First-principles data

clean α-Al$_2$O$_3$(0001) surface, ordered monolayer of the amine C10H6F17N (R-NH2 → RNH2*, R = 1H,1H,2H,2H-perfluorodecyl), 2.56 molecules/nm², 1 per cell by rev-vdW-DF2 (remark: not checked against measurements) -> reaction energy per molecule relative to the uncoated surface and gas-phase molecules (negative = favorable) -2.41 eV, SAM formation energy per area vs the unfunctionalized surface and gas-phase precursor (favorable when negative) -6.2 eV/nm²
bare Cu(100), ordered monolayer of the phosphonic acid C10H6F17O3P (R-PO(OH)2 → RPO3H* + ½ H2, R = 1H,1H,2H,2H-perfluorodecyl), 2.63 molecules per nm², 1 per cell by r2SCAN+rVV10 on rev-vdW-DF2 geometries (remark: not checked against measurements) -> reaction energy per molecule relative to the uncoated surface and gas-phase molecules (negative = favorable) -2.69 eV, work function of the surface without the monolayer 4.66 eV